Simulation summary

- bare β-Si3N4(0001), etch step *Si + *NH2 + HBr(g) → *Si-Br + NH3(g) (HBr turning NH2 into NH3; once the site has reacted with 2 HBr), 1.50 nm² cell: r2SCAN+rVV10 (remark: not checked against measurements; the surface is metastable, as it has a lower form) E(TS) − E(adsorbed reactants) 0.66 eV, TS energy relative to isolated reactants -0.20 eV, E(TS) − E(adsorbed products) 1.97 eV
- hydroxylated β-Ga2O3 substrate, (010) face, OH site density 5.8 nm^-2 (terminal) and 5.8 nm^-2 (bridging), reaction O-H* + Ga(acac)3 → O-Ga(acac)2* + Hacac (first ligand exchange), surface supercell of 1.37 nm²: ωB97M-V//r2SCAN+rVV10 (remark: r2SCAN+rVV10 missed its lab check on barriers) surface reaction barrier from the adsorbed reactant, E_act 0.83 eV, E_TS relative to separated reactants -0.62 eV, reverse barrier (from the adsorbed state) 0.85 eV
- H-terminated Si0.5Ge0.5(100)-(2×1) with one H per dimer atom, etch step (*Ge)(*Si)Ge(OH)2 + H2O(g) → (*Ge)Ge(OH)3 + *SiH (H2O breaking the Ge-Si back bond; once the site has reacted with 1 H2O), Ge centre, initial d(Ge–O) = 1.79, 1.80 Å, d(Ge–Si) = 2.40 Å, d(Ge–Ge) = 2.44 Å, breaking the bond initially 2.40 Å long, 1.22 nm² cell: rev-vdW-DF2//r2SCAN+rVV10 (remark: r2SCAN+rVV10 missed its lab check on barriers; one random arrangement of the alloy) E(TS) − E(adsorbed reactants) 1.63 eV, TS energy relative to isolated reactants 1.15 eV, backward barrier 1.09 eV
- otherwise H-covered Si(001)-2×1, reaction Si4H10(g) → Si2H5* + Si2H5* (dissociative adsorption) at neighbouring atoms of two dimers in one row (bare Si and bare Si), 2.36 nm² cell: RPBE//r2SCAN+rVV10 (remark: r2SCAN+rVV10 missed its lab check on barriers; a barrierless path may exist) surface reaction barrier from the adsorbed reactant, E_act 0.32 eV, E_TS relative to separated reactants 0.59 eV, reverse activation barrier E_a(rev) 2.17 eV, effective energy barrier (largest climb from any state to any later state on the path) 0.59 eV
- Ge(111) with a single hydrogen atom chemisorbed on each first-layer germanium atom, etch step (*Ge)GeH2F + HF(g) + H2O(g) → *GeH + GeH2F2(g) + H2O(g) (HF breaking the last Ge-Ge back bond, with H2O as the proton's relay), in-plane cell area of 1.25 nm²: HSE06-D3(BJ)//r2SCAN+rVV10 (remark: r2SCAN+rVV10 missed its lab check on barriers; a higher saddle may lie on the way; the saddle covers only part of the step) E(TS) − E(adsorbed reactants) 1.59 eV, TS energy relative to isolated reactants 0.68 eV, E(TS) − E(adsorbed products) 1.09 eV
- densified a-SiO2, reaction Si-O + HCl → Si-Cl + H-O of one molecule with one Si-O bond, at the bond with the most stable TS found: r2SCAN on r2SCAN+rVV10 geometries (remark: barely checked against measurements; the glass is a bond-switching model; probably about 0.2 eV too low, to judge by coupled cluster on molecules; a higher saddle may lie on the way) activation barrier ΔE‡ referenced to the molecule's most stable precursor state at the bond 0.63 eV
- otherwise clean AlAs(110), reaction CH3* → CH2* + H* (decomposition of an adsorbed fragment; the group's H moves to a surface Al atom that is two bonds from its site, and its C atom bonds to a surface As atom that is bonded to its site) at two bonded surface atoms (Al-CH3 and As-H), 1.36 nm² cell: RPBE//r2SCAN+rVV10 (remark: r2SCAN+rVV10 missed its lab check on barriers) activation energy E_a 3.00 eV, reverse activation barrier E_a,r 1.66 eV
- diamond(100)-(2×1), with one F on each dimer atom, etch step (*C)2CF2 + H(g) → (*C)CHF2 + *C• (H• breaking the C-C back bond; once the site has reacted with 1 F2), 1.01 nm² cell: RPBE//r2SCAN+rVV10 (remark: r2SCAN+rVV10 missed its lab check on barriers; semilocal DFT tends to lower or remove radicals' barriers) forward activation barrier starting from the adsorbed reactant 1.63 eV, transition state energy with respect to the separated reactants 1.67 eV, barrier height for the reverse reaction 3.60 eV, overall activation barrier (maximum energy increase from any state to a subsequent one) 1.67 eV